First-principles data

[PBEsol] Al₃Co₅FeSi₃ (Imm2): formation energy referenced to the Fm3̄m phases of Co₂AlSi and Fe₂AlSi = -5.088 meV per atom, Poisson's ratio νH in the Hill approximation = 0.297, polycrystalline longitudinal elastic wave velocity vl = 7.397 km/s, isotropic aggregate VS = 3.978 km/s, Debye temperature (elastic) = 599.8 K